With ωB97M-V//r²SCAN+rVV10, we obtain for the reaction SiH3Cl → SiH3* + Cl* (opening one of the surface's Si-Si bonds) on Si(100) (2×1) reconstructed surface with every dimer atom capped by one Cl (supercell area of 1.18 nm²) (remark: r2SCAN+rVV10 missed its lab check on barriers) an activation barrier from the adsorbed state of 2.95 eV and a ΔE‡ relative to the separated reactants of 2.72 eV.
With LAK on r²SCAN geometries, we obtain for a Ga atom (bonded to 4 O; 3.64 Å from the defect) at interstitial H (charge -1; as a hydroxyl; nearest metals Zn at 2.2 Å, Ga at 2.2 Å, Ga at 2.6 Å, Zn at 2.8 Å and In at 3.1 Å) in amorphous InGaZnO4 (remark: such values missed their lab check; a learned potential made the glass; metals trap two of the electrons, and in HSE06 such forms are almost never as stable as charge +1; includes a lasting rearrangement of the glass) a C_Q(⁷¹Ga) of 6.8 MHz.
Calculations on the reaction [Ru(NH₃)₅(H₂O)]³⁺ ⇌ [Ru(NH₃)₅(OH)]²⁺ + H⁺ in aqueous solution with ωB97M-V/SMD//B3LYP-D4 with no outer waters and a literature proton hydration energy (remark: this method missed its lab check; the method's mean absolute error on like measurements is 4.1 log units) yield an acid dissociation constant (pKa) at 25 °C of -1.5 and a ΔG°_rxn(25 °C) of -8.8 kJ/mol.
With a collision-limit estimate on ωB97M-V//PBE0-D3(BJ), we obtain for the gas-phase reaction Mn(C5Me5)2 → Mn(C5Me5) + C5Me5 (remark: not checked against measurements; the functionals disagree widely) a log₁₀ of the upper-bound high-pressure-limit rate coefficient in s⁻¹ at 200 °C of -13.5, a log₁₀ of the upper-bound high-pressure-limit rate coefficient in s⁻¹ at 300 °C of -7.3 and a log₁₀ of the upper-bound high-pressure-limit rate coefficient in s⁻¹ at 400 °C of -2.9.